DFT results

[DFT (r2SCAN)] MoSi in Pnma: ε_2^inter(0.5 eV) = 9.8, ε_2^inter(0.75 eV) = 27, ε_2^inter(1 eV) = 39, ε_2^inter(1.25 eV) = 38, ε_2^inter(1.5 eV) = 32, ε_2^inter(2 eV) = 23
[DFT (r2SCAN)] Au₄Sc₃Si₂ in C2/m: ε_2^inter(0.5 eV) = 45, ε_2^inter(0.75 eV) = 45, ε_2^inter(1 eV) = 44, ε_2^inter(1.25 eV) = 27, ε_2^inter(1.5 eV) = 18, ε_2^inter(2 eV) = 17
[DFT (r2SCAN)] InVTi₂ in P4/mmm: ε_2^inter(3 eV) = 20, ε_2^inter(5 eV) = 8.5
[DFT (r2SCAN)] Mg2IrGa6 in P-3m1: ε_2^inter(3 eV) = 21, ε_2^inter(5 eV) = 7.4
[DFT (r2SCAN)] Pd₂Sc₅As in I4/mcm: ε_2^inter(0.5 eV) = 63, ε_2^inter(0.75 eV) = 56, ε_2^inter(1 eV) = 41, ε_2^inter(1.25 eV) = 30, ε_2^inter(1.5 eV) = 22, ε_2^inter(2 eV) = 11
[DFT (r2SCAN)] PtRu₂La₅ in I4/mcm: ε_2^inter(3 eV) = 15, ε_2^inter(5 eV) = 7.3
[DFT (r2SCAN)] ScZrN2 in P4/mmm: ε_2^inter(0.5 eV) = 0.73, ε_2^inter(0.75 eV) = 0.20, ε_2^inter(1 eV) = 0.10, ε_2^inter(1.25 eV) = 1.4, ε_2^inter(1.5 eV) = 1.6, ε_2^inter(2 eV) = 0.30
[DFT (r2SCAN)] Ta₂AcRb₂O₇ in I4/mmm: ε_2^inter(0.5 eV) = 0.07, ε_2^inter(0.75 eV) = 1.6, ε_2^inter(1 eV) = 1.3, ε_2^inter(1.25 eV) = 0.59, ε_2^inter(1.5 eV) = 0.55, ε_2^inter(2 eV) = 0.13
[DFT (r2SCAN)] Cu₃Ni in P4/mmm: ε_2^inter(0.5 eV) = 58, ε_2^inter(0.75 eV) = 33, ε_2^inter(1 eV) = 32, ε_2^inter(1.25 eV) = 28, ε_2^inter(1.5 eV) = 20, ε_2^inter(2 eV) = 16
[DFT (r2SCAN)] CoGe4 in P3121: ε_2^inter(0.5 eV) = 34, ε_2^inter(0.75 eV) = 33, ε_2^inter(1 eV) = 34, ε_2^inter(1.25 eV) = 36, ε_2^inter(1.5 eV) = 41, ε_2^inter(2 eV) = 46
[DFT (r2SCAN)] GaCu₂Y₃ in P3̄m1: ε_2^inter(3 eV) = 12, ε_2^inter(5 eV) = 7.7
[DFT (r2SCAN)] Ba2W2N5 in C2/m: ε_2^inter(3 eV) = 4.0, ε_2^inter(5 eV) = 6.3
[DFT (r2SCAN)] Pd₂TbGe in Pnma: ε_2^inter(0.5 eV) = 46, ε_2^inter(0.75 eV) = 36, ε_2^inter(1 eV) = 28, ε_2^inter(1.25 eV) = 27, ε_2^inter(1.5 eV) = 26, ε_2^inter(2 eV) = 23
[DFT (r2SCAN)] Al₃PdRhNiHf₃ in P6̄: ε_2^inter(3 eV) = 15, ε_2^inter(5 eV) = 8.8
[DFT (r2SCAN)] ScFe2Al10 in Cmcm: ε_2^inter(3 eV) = 23, ε_2^inter(5 eV) = 11
[r²SCAN+U] FeMn₂F₈ in I4̄2m: ε_2^inter(0.5 eV) = 1.6, ε_2^inter(0.75 eV) = 1.1, ε_2^inter(1 eV) = 1.1, ε_2^inter(1.25 eV) = 1.3, ε_2^inter(1.5 eV) = 2.3, ε_2^inter(2 eV) = 0.53
[DFT (r2SCAN)] SrPt2ZnGa2 in P-3m1: ε_2^inter(0.5 eV) = 39, ε_2^inter(0.75 eV) = 22, ε_2^inter(1 eV) = 15, ε_2^inter(1.25 eV) = 8.2, ε_2^inter(1.5 eV) = 6.4, ε_2^inter(2 eV) = 7.6
[DFT (r2SCAN)] Zn₂YSi₂ in I4/mmm: ε_2^inter(3 eV) = 14, ε_2^inter(5 eV) = 9.5
[DFT (r2SCAN)] RuNi₃Y₄ in P4/mmm: ε_2^inter(0.5 eV) = 61, ε_2^inter(0.75 eV) = 43, ε_2^inter(1 eV) = 33, ε_2^inter(1.25 eV) = 22, ε_2^inter(1.5 eV) = 15, ε_2^inter(2 eV) = 12
[DFT (r2SCAN)] Fe₃CaGe₂ in P6₃/mmc: ε_2^inter(0.5 eV) = 62, ε_2^inter(0.75 eV) = 29, ε_2^inter(1 eV) = 23, ε_2^inter(1.25 eV) = 18, ε_2^inter(1.5 eV) = 17, ε_2^inter(2 eV) = 15
[DFT (r2SCAN)] Zn₂Ni₅B₂ in Cmce: ε_2^inter(0.5 eV) = 76, ε_2^inter(0.75 eV) = 55, ε_2^inter(1 eV) = 42, ε_2^inter(1.25 eV) = 34, ε_2^inter(1.5 eV) = 29, ε_2^inter(2 eV) = 18
[DFT (r2SCAN)] Zn₃Pt₂Ba in P6/mmm: ε_2^inter(3 eV) = 6.6, ε_2^inter(5 eV) = 5.5
[DFT (r2SCAN)] V5Ga2C3 in R-3m: ε_2^inter(3 eV) = 20, ε_2^inter(5 eV) = 14
[DFT (r2SCAN)] Sn₇AuHf₁₀ in P3̄1m: ε_2^inter(3 eV) = 15, ε_2^inter(5 eV) = 13